Simulation summary

r2SCAN+rVV10, with faces that a learned potential relaxed and DFT didn't predicts that tetragonal CdIn2GeP4 (space group I-42m) has an energy of formation of a 5 nm nanocrystal based on surface slabs optimised with an ML potential instead of DFT of -0.076 eV per atom.
r2SCAN, with faces that a learned potential relaxed and DFT didn't predicts that monoclinic Li7Ru6O18 (space group C2/m) has an energy of formation of a 5 nm nanocrystal based on surface slabs optimised with an ML potential instead of DFT of -1.442 eV per atom.
PBEsol, with faces that a learned potential relaxed and DFT didn't predicts that AgHg2AlO4 (space group P2/c) has an energy of formation of a 5 nm nanocrystal based on surface slabs optimised with an ML potential instead of DFT of -0.985 eV per atom.
PBEsol, with faces that a learned potential relaxed and DFT didn't gives Cs2BaZn4Ga4Sb8O32 (space group P-4) an energy of formation of a 5 nm nanocrystal based on surface slabs optimised with an ML potential instead of DFT of -1.579 eV per atom.
r2SCAN, with faces that a learned potential relaxed and DFT didn't predicts that cubic Hf4Ir7Ge6 (space group Im-3m) has an energy of formation of a 5 nm nanocrystal based on surface slabs optimised with an ML potential instead of DFT of -0.527 eV per atom.
r2SCAN, with faces that a learned potential relaxed and DFT didn't gives tetragonal molybdenum dioxide (MoO2) (space group I4/m) an energy of formation of a 5 nm nanocrystal based on surface slabs optimised with an ML potential instead of DFT of -1.891 eV per atom.
r2SCAN+rVV10, with faces that a learned potential relaxed and DFT didn't gives orthorhombic KSi25P5 (space group Imm2) an energy of formation of a 5 nm nanocrystal based on surface slabs optimised with an ML potential instead of DFT of 0.086 eV per atom.
r2SCAN, with faces that a learned potential relaxed and DFT didn't predicts that Ba3Nb6Si4O26 (space group P-62m) has an energy of formation of a 5 nm nanocrystal based on surface slabs optimised with an ML potential instead of DFT of -2.944 eV per atom.
r2SCAN, with faces that a learned potential relaxed and DFT didn't gives Fe5SiSb2 (space group I4/mcm) an energy of formation of a 5 nm nanocrystal based on surface slabs optimised with an ML potential instead of DFT of 0.306 eV per atom.
r2SCAN+rVV10, with faces that a learned potential relaxed and DFT didn't gives orthorhombic zinc antimonite (ZnSb2O4) (space group Pnma) an energy of formation of a 5 nm nanocrystal based on surface slabs optimised with an ML potential instead of DFT of -1.418 eV per atom.
r2SCAN, with faces that a learned potential relaxed and DFT didn't predicts that cubic praseodymium aluminate has an energy of formation of a 5 nm nanocrystal based on surface slabs optimised with an ML potential instead of DFT of -3.388 eV per atom.
r2SCAN, with faces that a learned potential relaxed and DFT didn't predicts that tetragonal TaRh5Bi2 (space group I4/mmm) has an energy of formation of a 5 nm nanocrystal based on surface slabs optimised with an ML potential instead of DFT of -0.068 eV per atom.
r2SCAN, with faces that a learned potential relaxed and DFT didn't gives orthorhombic Fe2AlB2 (space group Cmmm) an energy of formation of a 5 nm nanocrystal based on surface slabs optimised with an ML potential instead of DFT of -0.142 eV per atom.
r2SCAN+rVV10, with faces that a learned potential relaxed and DFT didn't predicts that monoclinic Sr3IrO6 (space group P21/c) has an energy of formation of a 5 nm nanocrystal based on surface slabs optimised with an ML potential instead of DFT of -2.212 eV per atom.
PBEsol, with faces that a learned potential relaxed and DFT didn't gives tetragonal CaScSb (space group P4/nmm) an energy of formation of a 5 nm nanocrystal based on surface slabs optimised with an ML potential instead of DFT of -0.676 eV per atom.
r2SCAN+rVV10, with faces that a learned potential relaxed and DFT didn't gives orthorhombic BaCu2O4 (space group Pnma) an energy of formation of a 5 nm nanocrystal based on surface slabs optimised with an ML potential instead of DFT of -1.347 eV per atom.
r2SCAN+rVV10, with faces that a learned potential relaxed and DFT didn't gives rhombohedral MgIn2Te3 (space group R3m) an energy of formation of a 5 nm nanocrystal based on surface slabs optimised with an ML potential instead of DFT of -0.438 eV per atom.
r2SCAN, with faces that a learned potential relaxed and DFT didn't predicts that Mn5CdSb3 (space group P4/nmm) has an energy of formation of a 5 nm nanocrystal based on surface slabs optimised with an ML potential instead of DFT of -0.005 eV per atom.
r2SCAN+rVV10, with faces that a learned potential relaxed and DFT didn't predicts that hexagonal CsScO2 (space group P63/mmc) (face: (0 0 1)) has an energy of formation of a 5 nm nanocrystal based on surface slabs optimised with an ML potential instead of DFT of -2.834 eV per atom.
r2SCAN, with faces that a learned potential relaxed and DFT didn't gives tetragonal KNb5O8 (space group P4/m) an energy of formation of a 5 nm nanocrystal based on surface slabs optimised with an ML potential instead of DFT of -2.420 eV per atom.
PBEsol, with faces that a learned potential relaxed and DFT didn't gives tetragonal Li7Ho2Ir4B6 (space group P4/mbm) (face: (0 0 1)) an energy of formation of a 5 nm nanocrystal based on surface slabs optimised with an ML potential instead of DFT of -0.175 eV per atom.
PBEsol, with faces that a learned potential relaxed and DFT didn't predicts that CsFeO2 (space group P213) has an energy of formation of a 5 nm nanocrystal based on surface slabs optimised with an ML potential instead of DFT of -1.406 eV per atom.
r2SCAN, with faces that a learned potential relaxed and DFT didn't predicts that rhombohedral LaNd2O4 (space group R-3m) has an energy of formation of a 5 nm nanocrystal based on surface slabs optimised with an ML potential instead of DFT of -3.248 eV per atom.
rev-vdW-DF2, with faces that a learned potential relaxed and DFT didn't gives orthorhombic ZrSnSe4 (space group Cmc21) an energy of formation of a 5 nm nanocrystal based on surface slabs optimised with an ML potential instead of DFT of -0.750 eV per atom.
r2SCAN, with faces that a learned potential relaxed and DFT didn't gives B-tantala (space group C2/c) an energy of formation of a 5 nm nanocrystal based on surface slabs optimised with an ML potential instead of DFT of -2.968 eV per atom.
r2SCAN, with faces that a learned potential relaxed and DFT didn't gives cubic TbCu2In (space group Fm-3m) (face: (1 0 0)) an energy of formation of a 5 nm nanocrystal based on surface slabs optimised with an ML potential instead of DFT of -0.171 eV per atom.
r2SCAN, with faces that a learned potential relaxed and DFT didn't gives hexagonal CaFe3B2 (space group P6/mmm) an energy of formation of a 5 nm nanocrystal based on surface slabs optimised with an ML potential instead of DFT of 0.055 eV per atom.
r2SCAN, with faces that a learned potential relaxed and DFT didn't gives c-Zr3N4 (space group I-43d) an energy of formation of a 5 nm nanocrystal based on surface slabs optimised with an ML potential instead of DFT of -1.532 eV per atom.
r2SCAN+rVV10, with faces that a learned potential relaxed and DFT didn't gives tetragonal Ta2MoAs (space group P4/nmm) an energy of formation of a 5 nm nanocrystal based on surface slabs optimised with an ML potential instead of DFT of -0.129 eV per atom.
r2SCAN+rVV10, with faces that a learned potential relaxed and DFT didn't predicts that tetragonal Cu2AuSbSe4 (space group I-42m) has an energy of formation of a 5 nm nanocrystal based on surface slabs optimised with an ML potential instead of DFT of -0.050 eV per atom.
r2SCAN+rVV10, with faces that a learned potential relaxed and DFT didn't predicts that cubic Cs3Ga13As10 (space group Pm-3) has an energy of formation of a 5 nm nanocrystal based on surface slabs optimised with an ML potential instead of DFT of -0.287 eV per atom.
r2SCAN+rVV10, with faces that a learned potential relaxed and DFT didn't gives Na2ZnSiTe4 (space group I-42m) (face: (0 0 1)) an energy of formation of a 5 nm nanocrystal based on surface slabs optimised with an ML potential instead of DFT of -0.445 eV per atom.